Calculations on Ge2NbOF7 (P21, No. 4) with HSE yield a calculated band gap of 4.56 eV.
With r2SCAN+rVV10, we obtain for SrGe(BO3)2 (R-3, No. 148) a calculated band gap of 5.34 eV.
With r²SCAN, we obtain for ZrIr (Pmma) a calculated band gap of 0.00 eV.
Calculations on YIn7Ge7O24(CO4) (P1) with r²SCAN yield a calculated band gap of 2.57 eV.